DFT results

## Ti2RuC in P6_3/mmc, No. 194
GGA-PBEsol results
ρ_calc: 7.046 g cm⁻³
⟨dNN⟩: 2.237 Å
lattice parameter a: 2.954 Å
c-axis length: 13.03 Å
average Ru-site bond length (12 nearest neighbors): 2.805 Å